Computed values

[MACE-MPA-0 (machine-learned potential)] CuGaHg2Te4 (I-42m), substitutional phosphorus on the tellurium site (PTe), 1 in 16: substitution energy = 0.40 eV
[HSE] FeSi-type AlPt, substitutional vanadium on the aluminum site, 1 in 32: substitution energy = 1.93 eV
[HSE] Al6Cu3Ni2Pt (P4mm), substitutional cobalt on the nickel site (CoNi) (site 1 of 2), 1 in 8 (remark: doubtful: it includes the strain energy of another functional's geometry): substitution energy = 0.82 eV
[LDA] ZnIn2SnAs4 (I-42m), Au substituting for Zn, 1 in 4 (remark: doubtful: it includes the strain energy of another functional's geometry): substitution energy = 0.97 eV
[r2SCAN+rVV10] ScNbO4 (Pnc2), Ta substituting for Nb, 1 in 8: substitution energy = -0.68 eV
[r²SCAN] A15 Nb3Al (Pm-3n), Bi substituting for Nb, 1 in 24: substitution energy = 0.54 eV
[HSE] fluorite-type PtSn2 (Fm-3m), Pb substituting for Pt, 1 in 8 (remark: doubtful): substitution energy = 3.83 eV
[LDA] B6Fe2U (Immm), substitutional selenium on the boron site (SeB) (3-fold site), 1 in 18 (remark: doubtful: it includes the strain energy of another functional's geometry): substitution energy = 5.37 eV
[HSE] 6H-ZnS (P63mc), Be substituting for Zn (site 2 of 3), 1 in 18 (remark: doubtful: it includes the strain energy of another functional's geometry): substitution energy = -0.26 eV
[r²SCAN] Sc2IrPd3Si4 (C222), Ni substituting for Pd (4-fold site), 1 in 9: substitution energy = -0.01 eV
[HSE] 4H-CSi (P63mc), substitutional germanium on the silicon site (GeSi) (site 2 of 2), 1 in 16 (remark: doubtful: it includes the strain energy of another functional's geometry): substitution energy = 1.39 eV
[HSE] AgCu4Ge3La2 (P-4m2), substitutional gallium on the germanium site (GaGe) (4-fold site), 1 in 12: substitution energy = 0.08 eV
[r2SCAN-L] I6Na2Tc (R-3), substitutional tellurium on the iodine site (TeI), 1 in 24 (remark: doubtful: it includes the strain energy of another functional's geometry): substitution energy = 0.73 eV
[PET-OMAD-S (machine-learned potential)] ordered Hf0.5Ti0.5Ge2 (C2/m), substitutional tantalum on the titanium site (TaTi), 1 in 6: substitution energy = 0.37 eV
[r²SCAN] PdSiZr (Pnma), substitutional vanadium on the zirconium site, 1 in 8: substitution energy = 1.81 eV
[optB88-vdW] Co3Si (P63/mmc), substitutional gallium on the silicon site (GaSi), 1 in 6 (remark: doubtful: it includes the strain energy of another functional's geometry): substitution energy = 1.22 eV